DFT results

| Formula | Symmetry | Theory | Plasma frequency ω<sub>p</sub> [eV] | Root-mean-square Fermi velocity [×10⁵ m/s] | Resistivity–mean free path product (ρλ) [×10⁻¹⁶ Ω m²] | Minimum plasma frequency [eV] | Maximum plasma frequency [eV] | Resistivity scaling figure of merit ρλ for the best axis [×10⁻¹⁶ Ω m²] |
|---|---|---|---|---|---|---|---|---|
| La2RhPd3Si4 | P-4m2 | r2SCAN | 3.82 | 4.39 | 15.4 | 1.75 | 4.51 | 11.1 |